{"formula": "monoclinic HfO2", "sg": "P2_1/c, #14", "case": "Mo_i center, charge +2, spin 1, about Ci symmetry, nucleus: O with 1 Mo at 2.08 Å and 3 Hf at 2.10 to 2.22 Å, 2.08 Å from the atom with the most spin, mean of 2 alike", "xc": "r2SCAN on HSE06 geometries", "remark": "the ground state is unsure", "¹⁷O quadrupole coupling constant [MHz]": -1.74, "spin density integrated over the atom's Voronoi cell [electrons]": 0.065}
{"formula": "alpha-quartz SiO2", "sg": "P3221", "case": "Ga on Si's site next to interstitial H, charge -1, spin 1/2, about C1 symmetry, nucleus: O with 1 Si at 1.59 Å, 1 H at 1.66 Å and 1 Ga at 1.93 Å, 1.93 Å from the atom with the most spin", "xc": "DD-PBE0 on HSE06 geometries", "remark": "this charge is never the stable one; the sign means little, as η is near 1", "¹⁷O quadrupole coupling constant [MHz]": 3.49}